Simulation summary

HSE predicts that an N dangling bond (backed by three Ga) near the interface of SiO2 on GaN(1-100) (0.9 Å into the GaN from interface 2, Fermi level at the VBM of GaN, against H2 molecules) (remark: one site in one model; not checked against measurements) has a ΔEf (q = 0) from the H-terminated site of 2.74 eV and a ΔEf (q = -1) from the H-terminated site of 4.20 eV.

rev-vdW-DF2 predicts that SiCl₃F(ads) on TiSi₂(021) (C49 structure, Si termination, a < c < b) (remark: this method missed its lab check on binding energies) has a harmonic Gibbs free energy of adsorption at 10 Pa and 200 °C of 0.87 eV, a harmonic Gibbs free energy of adsorption at 10 Pa and 300 °C of 1.11 eV and a harmonic Gibbs free energy of adsorption at 10 Pa and 400 °C of 1.34 eV.

rev-vdW-DF2 gives the reaction Si2H6* → 2 SiH3* on Si-terminated ZrSi2(021) (axes c < a < b) (remark: this method missed its lab check; DFT didn't follow the whole path) an apparent activation energy relative to the gas-phase reactant of -0.42 eV.

RPBE//rev-vdW-DF2 predicts that CH₂OH* dissociation to HCHO* + H* over the Ru/Si-terminated CsCl-type RuSi(110) slab (remark: not checked against measurements) has a reaction energy at infinite separation of the adsorbed species of -0.18 eV.